Within GW (G0W0@PBE), Ca₂AuN (Fm3̄m, No. 225) (under an applied pressure of 10 GPa) is found to have a computed smallest direct gap of 0.903 eV.
Within DFT (PBEsol), TaTiV₂O₈ (Cm, No. 8) ((001) biaxial strain, ε = -3%) is found to have a net spin moment of 0.25 μB/atom.
Within DFT (PBE), Ti₂Ni₂GeSi₃ (Pm, No. 6) (uniaxial [100] strain of +1%) is found to have a V/N of 14.1 Å³ per atom.
BeZnS₂ (P3m1, No. 156) ((0001) biaxial strain, ε = +3%) was studied in DFT (PBE), where its ε(0) equals 8.9.
WMo3O12 (Pm) (+1.2% biaxial strain in the (001) plane) was studied in DFT (LDA), where its computed VBM–CBM gap equals 1.48 eV.
Within DFT (r2SCAN), MgZnSn₂O₆ (R3, No. 146) (under an applied pressure of 8 GPa) is found to have an electron effective mass m* of 0.28 m₀.
Within DFT (PBE), InAl₂N₃ (Cm, No. 8) (+1.6% biaxial (100) strain at constant perpendicular cell length) is found to have a computed smallest direct gap of 1.662 eV.
Within GFN1-xTB (tight binding), InGa₂P₃ (I4̄m2, No. 119) (under +2.25% shear between [100] and [001]) is found to have an elastic strain energy of 1.669 meV/atom and a shear stress of 1.021 GPa.